Calculated properties

According to a mean-field microkinetic model on RPBE//rev-vdW-DF2 (worse than guessing on published processes), thermal ALD of Ru on Ru(10-15) from Ru(acac)2(CO)2, then H2O (doses: 10 Pa for 2 s then 100 Pa for 10 s, with 5 s purges, acac: acetylacetonate) (remark: this model missed its lab check; every site acts as a step edge in the model; the model has no sink for the precursor's carbon, so any that stays limits growth; self-limited growth) has a net Ru growth per cycle (200 °C) of 0.32 atoms/nm² and a net Ru growth per cycle (300 °C) of 0.37 atoms/nm².